We ran DD-PBE0 on HSE06 geometries on a substitutional vanadium impurity at the Si site adjacent to a substitutional P impurity at the C site in 4H-carborundum (4H polytype, charge 0, spin 1, on the quasi-cubic site of C and the quasi-cubic site of Si, about C3v symmetry, nucleus: Si with 4 C at 1.84 to 1.93 Å, 2.69 Å from the atom with the most spin, mean of 3 alike) and found that its Voronoi spin population of the atom is 0.021 electrons.

We ran optB88-vdW//rev-vdW-DF2 on the reaction Mo(Cp)* → Mo(cyclo[CCHCHCHCH])* + H* on Si-terminated Mo5Si3(110) (remark: this method puts whole depositions too far uphill) and found that its reaction energy with each species adsorbed separately is 0.66 eV.

When Ge on Al's site next to Zn on Al's site in wurtzite AlN (space group P63mc) (charge +1, spin 1/2, about C1 symmetry, nucleus: Ge with 4 N at 1.83 to 1.88 Å, part of the defect, 3.76 Å from the atom with the most spin) is calculated with HSE06 (remark: the isotropic part lacks core polarization), the a_iso(⁷³Ge) is 0.80 MHz and the ⁷³Ge anisotropic hf coupling A_aniso (A∥ = A_iso + 2A_aniso) is -0.06 MHz.

When the Ti_{Hf}–P_{Si} pair in zircon-type hafnium orthosilicate (charge 0, spin 1/2, about C2v symmetry, nucleus: O with 1 Si at 1.62 Å, 1 Hf at 2.10 Å and 1 Ti at 2.14 Å, 2.14 Å from the atom with the most spin, mean of 2 alike) is calculated with PBEsol on HSE06 geometries, the ¹⁷O isotropic hyperfine coupling constant is 2.44 MHz, the anisotropic part b of the ¹⁷O hyperfine interaction (A∥ = a_iso + 2b) is -1.75 MHz and the Voronoi spin population of the atom is 0.010 electrons.

We ran r²SCAN+rVV10 on layered hexagonal (held flat) GaN with Be on 4.17% of the cation sites and Sn on 4.17% of the cation sites (stress-free, one quasi-random Ga44Be2Sn2N48 cell) and found that its average Bader charge per Ga atom is 1.70 e, its average Bader charge per Be atom is 1.74 e, its average Bader charge per Sn atom is 2.16 e and its average Bader charge per N atom is -1.72 e.

When the precursor complex in the gas-phase ligand metathesis of TiH3Br with SiH4 giving TiH4 and SiH3Br (singlet) is calculated with ωB97M-V//ωB97X-D3(BJ) (remark: not checked against measurements), the enthalpy at 298 K with respect to the infinitely separated reactants is -26.0 kJ/mol.

When N_O near the SiO2/Al0.25Ga0.75N polar-face interfaces (1.3 Å into the amorphous SiO2 from interface 1, the metal face, (0001), of Al0.25Ga0.75N against SiO2, at a site bonded to 1 Ga + 2 Si) is calculated with HSE06 (remark: one site in one model; this method missed its lab check), the E_t − E_v (0/-1), a-SiO2 is 2.64 eV and the CTL (0/-1) depth below the a-SiO2 CBM is 4.83 eV.

We ran rev-vdW-DF2 on a Ti adatom on bare RuAl(110) and found that its shortest interatomic distance to Ru at the equilibrium adsorption site (lowest in energy) is 2.26 angstrom, its adatom z coordinate at its ground-state site, with the clean surface's topmost atom at z = 0 is 1.71 angstrom, its net Bader charge at the lowest-energy adsorption site is 0.82 e and its magnitude of the adatom's Hirshfeld magnetic moment (spin only) at the lowest-energy site is 0.00 μ_B.

When the reactant complex of the gas-phase protolysis Ni(tmeda)Cl2 + H2O2 → Ni(tmeda)(OOH)Cl + HCl (triplet; tmeda: tetramethylethylenediamine) is calculated with ωB97X-D3(BJ), the distance between the Ni and Cl atoms whose bond is broken in the reaction is 2.28 angstrom, the MBO of the Ni–Cl bond that breaks in the reaction is 0.71, the distance between the H and O atoms whose bond is broken in the reaction is 0.99 angstrom, the MBO of the H–O bond that breaks in the reaction is 0.91, the Ni–O distance (bond formed in the reaction) is 2.26 angstrom and the MBO(Ni–O) for the bond formed during the reaction is 0.26.

When the TiI3–I bond-breaking step TiI4* → TiI3* + I* on Si-terminated C54-TiSi2(111) with 5.9 I nm⁻² preadsorbed (1.36 nm² cell) is calculated with optB88-vdW//rev-vdW-DF2 (remark: the same calculation in rev-vdW-DF2 missed its lab check on clean surfaces' barriers; the layer has a lower arrangement that the search missed; the surface itself rearranges; only an estimate, as no saddle converged; it binds differently on the clean surface; the clean surface's value is doubtful), the ΔE_a,app (covered − clean), with gas-phase reference states is 3.51 eV.

When Rh(Me-amd)(CO)2 adsorbed on Rh(111) precovered with 6.4 CH3 per nm² (1.57 nm² cell, Me-amd: N,N'-dimethylacetamidinate) is calculated with rev-vdW-DF2, the adsorbate C–O bond length is 1.19 angstrom.

When aqueous [WO(H2PO4)(OH)2(H2O)2] (distorted octahedral, doublet, ligand bound by 1 phosphoryl O, protonated at phosphoryl O ×2; ligand, in any protonation state: phosphate) is calculated with ωB97M-V/SMD//B3LYP-D4 with no outer waters, the Wiberg index for W bonding to the phosphoryl O of the ligand is 0.49, the Wiberg bond order between W and the oxo ligand is 1.81, the minimum W–OH Wiberg bond order is 0.72, the largest W–O(hydroxo) Wiberg bond index is 0.76, the smallest WBI between W and a coordinated water molecule is 0.22 and the W–H₂O Wiberg bond order (highest value) is 0.33.